## Ba2 Mo1 O5 (100) (P2₁2₁2₁)
r²SCAN results
specific surface energy: 0.54 J/m2

## Ag2 Ge1 S4 Zn1 (001) (P4̄2m)
r²SCAN results
specific surface energy: 0.45 J/m2